With HSE06-D3(BJ)//r2SCAN+rVV10, we obtain for the reaction O-Zr(NEtMe)3* → O-ZrH(NEtMe)2* + MeN=CHMe (β-hydride elimination; following O-H* + Zr(NEtMe)4 → O-Zr(NEtMe)3* + HNEtMe; the grafted Zr is bonded to one O and one OH of the surface) on (101)-oriented alpha-cristobalite SiO<sub>2</sub> with a silanol number of 4.9 OH/nm2 (all single silanols) (in-plane supercell area of 1.63 nm²) (remark: not checked against measurements) a reaction barrier of 1.67 eV, an E<sub>a</sub>,rev (from adsorbed products) of 0.33 eV and an overall activation energy (maximum energy increase from any state to any later state, including desorption) of 2.35 eV.